DFT results

crystal  system  functional  remark  Mo 3d5/2 BE (vs. EF, one-point calibration to experiment) [eV]  XPS chemical shift of Mo 3d5/2 from the substrate component [eV]  Mo 3d5/2 CLS in the initial-state approximation, relative to the substrate peak [eV]  screening component of the substrate-referenced molybdenum 3d5/2 binding-energy shift [eV]
Mo(110)-(2×1)-O (θ = 1/2, 3-fold hollow sites)  surface Mo atom (bonded to 2 O and 10 Mo, and to Cl of the adsorbate; 1.1 Å below the adsorbate-free surface's top heavy atom; one of 2 alike) beside intact adsorbed TaCl5, adsorbed at a surface density of 0.89 × 10¹⁴ per cm²  r2SCAN ΔSCF on r2SCAN+rVV10 geometries  its lab check passed, but had no case like this; at best metastable, as a reacted form is lower  228.31  0.41  0.53  -0.12